Simulation summary

At the r2SCAN+rVV10 level, the band of the Si-O stretch of OH bonded to Si (mixed with the motion of the slab's own bonds; 2 modes per cell) at the reacting site before the step O-HfCl3* + tBuOH → O-HfCl2(OtBu)* + HCl (earlier: HfCl4 binds at O-H and loses Cl as HCl) on α-cristobalite SiO2(101) with a single-silanol density of 4.9 nm⁻² (slab model with a cell area of 1.6 nm²) (remark: not checked against measurements) shows an out-of-plane IR intensity per cell of 15 km/mol.
According to r2SCAN+rVV10, rs-GaN with 37.5 cation% Zn and 12.5 cation% W (cell and ions relaxed to zero stress, single Ga24Zn18W6N48 SQS cell) (remark: not checked against measurements) has an a-axis lattice parameter of 4.349 angstrom.
According to rev-vdW-DF2, the reaction Ni(CH2CHCH2)(Cp)* → Ni(CH2CHCH2)* + (Cp)* on Ni-terminated δ-Ni2Si(100) (axes b < a < c) precovered with 22.9 Ni per nm² (1.05 nm² cell) (remark: this method missed its lab check on clean surfaces' barriers; an adsorbate's ring lies on the surface, and has nearly left its metal; an adsorbed state may be short-lived; the program warned about an electronic state) has an E_a from the adsorbed reactant of 0.26 eV.
At the r²SCAN level, Ru (space group No. 225) (compression ∥ [110], all other σ_ij = 0) (remark: past the first instability in r2SCAN) shows an elastic strain energy per atom under a compressive strain of 16% of 850.1 meV atom⁻¹.
According to HSE06 on r2SCAN geometries, a Ga atom (bonded to 4 O; 3.03 Å from the defect) at an O vacancy holding one H (charge -1; as H on metal; the missing O was bonded to 1 Ga and 3 Zn; nearest metals Ga at 1.7 Å, Zn at 1.9 Å, Zn at 2.1 Å, Zn at 2.3 Å and Ga at 3.5 Å) in amorphous Ga-Zn oxide (Ga:Zn = 1:2) (remark: such values missed their lab check; a learned potential made the glass; metals trap two of the electrons, and in HSE06 such forms are almost never as stable as charge +1) has a ⁷¹Ga NMR quadrupolar coupling parameter C_Q of -18.3 MHz.
At the RPBE//rev-vdW-DF2 level, the reaction Mo(cyclo[CCHCHCHCH])(Cp)* → Mo(Cp)* + cyclo[CCHCHCHCH]* on Mo/Si-terminated tetragonal MoSi2(110) (remark: this method puts whole depositions too far uphill; an adsorbate's ring lies on the surface, and has nearly left its metal) shows a reaction energy at infinite separation of the adsorbed species of 0.11 eV.
According to HSE06 on r2SCAN geometries, an O atom (bonded to 3 In and 1 Zn; 3.06 Å from the defect) at an O vacancy holding one H (charge -1; as H on metal; the missing O was bonded to 2 In and 2 Zn; nearest metals In at 2.2 Å, In at 2.3 Å, Zn at 2.4 Å, Ga at 2.9 Å and Zn at 3.0 Å) in amorphous indium gallium zinc oxide with an atomic ratio of In:Ga:Zn = 2:1:3 (remark: such values missed their lab check; a learned potential made the glass; it may ionize in a larger cell; metals trap two of the electrons, and in HSE06 such forms are almost never as stable as charge +1) has an electric quadrupole coupling constant C_Q of the O-17 nucleus of 2.46 MHz.
At the r2SCAN+rVV10 level, the reaction C2H5* → H* + C2H4(g) (β-hydride elimination; the group's β H atom goes to a surface N atom that is three or more bonds from its site) at two bonded surface atoms (In-C2H5 and N-H) on InN (10-10) surface, otherwise clean (1.61 nm² simulation cell) shows a change in activation barrier due to zero-point energy of -0.19 eV and a change in zero-point energy on reaction to the separated products of -0.08 eV.
At the binary-encounter-Bethe (BEB) theory on G0W0 levels//ωB97X-D3(BJ) level, gaseous SiI2 (name: diiodosilylene) (remark: not checked against measurements) shows a k_ion (Maxwellian electrons, k_BT = 2 eV) of 9.5e-16 m³/s, a k_ion (Maxwellian electrons, k_BT = 3 eV) of 6.5e-15 m³/s, a k_ion (Maxwellian electrons, k_BT = 5 eV) of 3.5e-14 m³/s and a k_ion (Maxwellian electrons, k_BT = 10 eV) of 1.4e-13 m³/s.
At the ωB97M-V//r2SCAN+rVV10 level, pyridine adsorbed on β-Si3N4(10-10) with 4.5 NH2 and 4.5 NH per nm² (coverage 0.76 per nm², intact) (remark: not checked against measurements) shows a binding energy to the surface (negative if bound) of -0.64 eV.
According to RPBE//rev-vdW-DF2, the reaction HI* → H* + I* on Al/Ir-terminated IrAl(110) precovered with 4.9 I per nm² (periodic surface cell of 1.02 square nanometres) has an E_a,rev (from separately adsorbed products) of 1.09 eV.
According to r²SCAN, a Si dopant on an Al site (Si(Al)) in Ta2AlC (space group No. 194) has a Si Bader charge of -1.20 e, a magnetic moment on the Si atom of 0 μ_B, a defect relaxation volume of -3.1 Å³, a minimum Si-Ta distance of 2.80 angstrom and a minimum Si-Al distance of 3.12 angstrom.
According to HSE, near-interfacial nitrogen vacancy in the Al2O3/GaN(0001) system (interface 2 (Al2O3 on N-polar GaN(000-1)), 6.2 Å into the GaN) (remark: one site in one model; shallow levels aren't counted) has a charge state with minimum formation energy at the GaN VBM of 3 e and a stable charge state for the Fermi level at the GaN conduction band minimum of -1 e.
According to r2SCAN+rVV10, the removal of one surface atom as NH3(g) on AlN(0001) with 8.0 × 10¹⁴ HCl/cm² adsorbed on an initial termination of 75% Al–OH and 25% Al–H2O (in-plane supercell area: 1.00 nm2) (remark: not checked against measurements; a rebuilt layer, which a real surface needn't reach; an upper bound; the polar slab has an unscreened field; the starting surface has a lower form) has a ΔE_rem (minimum over sites found, any ligands supplied by the surface) of 1.50 eV.
According to r²SCAN, Nb-substituted beta-Ga2O3 (C2/m, Ga-site fraction 1.67%, dopant concentration 6.3×10²⁰ cm⁻³) (periodically repeated neutral dopants, site with 6 O neighbors and point symmetry m, r2SCAN lattice constants of the pristine host, no SOC) (remark: not checked against measurements; dopant states pin the Fermi level, so the carrier count is an estimate) has an average energy of the next-to-lowest majority-spin Nb d band within the conduction band, from the valence band edge of 3.91 eV, a lowest energy of the second-lowest majority-spin Nb d-like level lying in the conduction band, measured from the valence-band maximum of 3.80 eV, an upper edge of the second-lowest majority-spin Nb d resonance in the conduction band relative to the VBM of 3.99 eV, a filling of the second-lowest majority-spin Nb d level in the conduction band of 2 % and a Nb character of the second-lowest majority-spin Nb d resonance in the conduction band of 77 %.
At the GGA-PBEsol level, randomly placed Zr atoms on Sc sites in Al3Sc (space group Pm-3m) (12.0 per 100 lattice sites, or 48% of the Sc sites) shows an atomic RMSD from ideal lattice sites of 0.01 angstrom and a largest principal strain against the perfect crystal at equal volume, in any cell, uncertain by up to 2 points of 0.2 %.
According to r2SCAN+rVV10, an unsupported 6-cation-layer (001) slab cleaved from ferroelectric o-ZrO2 (Pca21) (c-polar, 1×2 cell, 2 OH⁻ on the +P face and 2 H⁺ on the −P face, 1 Ta-for-Zr and 1 N-for-O per 53 Å² cell, dopants in the surface cation layer at the −P end) (remark: not checked against measurements) has an average change in bond vectors upon doping, cation layer 1 counted from the polarization-positive face of 0.00 angstrom, an average change in bond vectors upon doping, cation layer 2 counted from the polarization-positive face of 0.00 angstrom, an average change in bond vectors upon doping, cation layer 3 counted from the polarization-positive face of 0.01 angstrom, an average change in bond vectors upon doping, cation layer 4 counted from the polarization-positive face of 0.01 angstrom, an average change in bond vectors upon doping, cation layer 5 counted from the polarization-positive face of 0.05 angstrom and an average change in bond vectors upon doping, cation layer 6 counted from the polarization-positive face of 0.12 angstrom.
At the PBEsol ΔSCF on r2SCAN geometries level, the complex formed by a Sb-site vacancy and a Ga-on-Sb antisite (V(Sb)–Ga(Sb)) in GaSb-I (charge -1, atom: Ga with 4 Ga at 2.41 to 2.47 Å, part of the defect) (remark: such values missed their lab check, which had only other elements; one k-point can split like atoms by about 0.3 eV) shows a change in gallium 2p binding energy from its perfect-crystal value of -1.16 eV.
At the ωB97X-D3(BJ) level, the reaction of SnH2(CH3)2 with H2 to form SnH3(CH3) and CH4 in the gas phase shows a distance between the newly bonded Sn and H atoms in the first product of 1.71 angstrom, a Mayer bond order of the first product's new tin–hydrogen bond of 0.95, a Hirshfeld stockholder charge on the first product's tin atom of 0.39 e, a newly formed H–C bond distance in product 2 of 1.10 angstrom and a Mayer's bond order for the new hydrogen-carbon bond in the second-listed product of 1.00.
At the HSE06 on r2SCAN geometries level, an O atom (bonded to 2 Ga; to 3 Ga without the defect; 3.68 Å from the defect) at an O vacancy (charge 0; the missing O was bonded to 3 Ga; nearest metals Ga at 1.4 Å, Ga at 1.5 Å, Ga at 2.3 Å, Ga at 3.3 Å and Ga at 3.3 Å) in Ga2O3 in the amorphous phase (remark: such values missed their lab check; a learned potential made the glass) shows an electric quadrupole coupling constant C_Q of the O-17 nucleus of -5.15 MHz.
According to rev-vdW-DF2, Ir(CH2CHCH2)(CO)3* dissociation to Ir(CO)3* + CH2CHCH2* on CH2CHCH2-precovered Ir(211) (2.2 CH2CHCH2 nm⁻²) (periodic surface cell of 1.82 square nanometres) (remark: this method missed its lab check on clean surfaces' barriers; it may split as it lands; only an estimate, as no saddle converged) has an E_a from the adsorbed reactant of 0.48 eV.
At the HSE level, O-vacancy defect near the interface of an amorphous HfO2 film on amorphous In2O3 (with the Fermi level at the a-In2O3 VBM and O2 molecules as reference state, 4.1 Å into a-HfO2 from interface 1, 4 hafnium neighbors) (remark: one site in one model; not checked against measurements) shows an E_f (q = 0) of 6.16 eV.
According to HSE, Nb on Al's site in YAl3N4 (space group Cm) (an ordered alloy, on the 2a site with 4 N neighbours at a mean 1.95 Å) has an emission FWHM at 300 K for hole capture in charge state +1 of 0.61 eV.
According to ωB97M-V with measured sublimation enthalpies and rev-vdW-DF2's formation energy of the solid, the reaction Ni(EtCp)2(g) + 1/2 Si2Cl6(g) + 1/2 H2(g) → NiSi(s) + 2 cyclo[C(CHCH3)CHCHCHCH](g) + 3 HCl(g) (remark: this method missed its lab check) has an enthalpy of reaction at 298 K of 2.73 eV.